r²SCAN+rVV10 predicts that Al8La2Ru (P4/mmm, #123) has a N(E) within ~0.4 eV of E_F of 0.327 states/eV per atom.
DFT (PBE) gives MoAg (Cmmm) (+2% biaxial strain in the (100) plane) a N(E) within ~0.2 eV of E_F of 0.712 states/eV per atom, a mean Fermi velocity ⟨v_F⟩ of 5.469 10⁵ m/s, an elastic strain energy of 1.698 meV atom⁻¹ and an average in-plane normal stress (+ tensile, − compressive) of 0.916 GPa.
DFT (PBEsol) gives Tl2Ga2SeTe3 (Pma2) an energy per atom referenced to the Fmm2 atomic arrangement of 0.515 meV atom⁻¹.
DFT (PBEsol) gives CGeSiTi (P3m1, #156) a unit cell dimension a of 3.626 Å, a lattice constant c of 5.520 Å, a calculated density of 4.243 g/cc and an avg. NN distance r_NN of 2.056 Å.